Computed values

Al$_{5}$IrNi$_{2}$Ru$_{2}$ in P4mm; DFT (PBE); density of states within about 0.2 eV of the Fermi level: 0.447 states/eV per atom
CrGe$_{2}$S$_{3}$ in Immm, +2.4% strain along [001], no Poisson relaxation; DFT (PBEsol); density of states within about 0.2 eV of the Fermi level: 0.268 states/eV per atom; spin polarisation near the Fermi level: 99.04 %; largest spin moment on one atom: 3.505 μB; energy relative to the unstrained cell: 3.627 meV/atom; uniaxial stress, positive in tension: 2.849 GPa